Calculated properties

With r²SCAN, we obtain for Ba2BiZnO6 (Fm-3m) a net moment of 0.10 μB per atom. Calculations on Ni2AsP (P21/c) with r²SCAN yield a net moment of 0.00 μB per atom. With r2SCAN+rVV10, we obtain for Hf6Sn2C5 (R-3m) a net moment of 0.00 μB per atom. With r2SCAN+rVV10, we obtain for Mg3HgSe4 (Pm-3m) a net moment of 0.00 μB per atom. Calculations on Cs2LiGaAs2 (Pmma) with HSE06+D3 yield a net moment of 0.00 μB per atom. With r²SCAN, we obtain for ZnGa2P2S (Pmn21) a net moment of 0.00 μB per atom. With r2SCAN+rVV10, we obtain for CsSnTe2 (P4/nmm) a net moment of 0.00 μB per atom. With r2SCAN+rVV10, we obtain for CsTi24B24O8N8 (P-6m2) a net moment of 0.00 μB per atom. Calculations on Ni5Zn3Ga2 (C2/m) with r²SCAN yield a net moment of 0.00 μB per atom. Calculations on Li7Ho2Ir4B6 (P4/mbm) with PBEsol (remark: 4f moments left out) yield a net moment of 0.00 μB per atom. Calculations on BiSb2Te4 (R-3m) with r2SCAN+rVV10 yield a net moment of 0.00 μB per atom. With r²SCAN, we obtain for BaSr4O5 (R3m) a net moment of 0.00 μB per atom. With r²SCAN, we obtain for Hf9Zr12N22 (P3m1) a net moment of 0.00 μB per atom. Calculations on HgZn36Mn2PtTe40 (Pm) with r2SCAN+rVV10 (remark: the magnetic order is undecided) yield a net moment of 0.11 μB per atom. With r²SCAN, we obtain for LaPt (I41/amd) a net moment of 0.00 μB per atom. With r²SCAN, we obtain for Zr16N17 (R-3m) a net moment of 0.00 μB per atom. With r2SCAN+rVV10, we obtain for LiPd2ScTe2 (P-4m2) a net moment of 0.00 μB per atom. Calculations on LuTi7N8 (Fm-3m) with r²SCAN yield a net moment of 0.00 μB per atom. With r²SCAN, we obtain for Ni2Pd6CuAu3Al6 (Amm2) a net moment of 0.00 μB per atom. Calculations on W(AsO3)(AsO4) (P3) with r2SCAN+U yield a net moment of 0.00 μB per atom. Calculations on Li8HfO6 (R-3) with r²SCAN yield a net moment of 0.00 μB per atom. With r²SCAN, we obtain for NaLiMg2Zn2Al2Te8 (P-4) a net moment of 0.00 μB per atom. With PBEsol, we obtain for Ta4C3N (Pm-3m) a net moment of 0.00 μB per atom. Calculations on ErRu2H5 (Cmmm) with r²SCAN (remark: 4f moments left out; the magnetic order is undecided) yield a net moment of 0.11 μB per atom. With r2SCAN+rVV10, we obtain for TlW3Te3 (P63/m) a net moment of 0.00 μB per atom. With r2SCAN+rVV10, we obtain for Ti9GeAs8 (P-6m2) a net moment of 0.00 μB per atom. With PBEsol, we obtain for Ba3SrGe2 (P21/m) a net moment of 0.00 μB per atom. Calculations on La4Rh7Ga6 (Im-3m) with r²SCAN yield a net moment of 0.00 μB per atom. Calculations on Ag15Ge2P15N32 (P2) with r2SCANh yield a net moment of 0.00 μB per atom. With r²SCAN, we obtain for Rh5Ge3 (Pbam) a net moment of 0.00 μB per atom. With r²SCAN, we obtain for Tb3InSe6 (Pnnm) (remark: 4f moments left out) a net moment of 0.00 μB per atom. Calculations on Tb6YTe8 (Fm-3m) with r2SCAN+rVV10 (remark: 4f moments left out) yield a net moment of 0.00 μB per atom.